Crystal; Symmetry; Method; Near-Fermi-level density of states (DOS, window half-width ≈ 0.2 eV) [states/eV per atom]; Mean Fermi speed [10⁵ m/s]
Cu3Ni; Fm-3m; DFT-r2SCAN; 0.389; 6.144